crystal	symmetry	case	theory	formation energy [eV]
Ir₃Rh	C2/m, no. 12	neutral antisite iridium on the rhodium sublattice (Ir_Rh), 32-atom supercell, Ir-rich conditions	r²SCAN	-0.01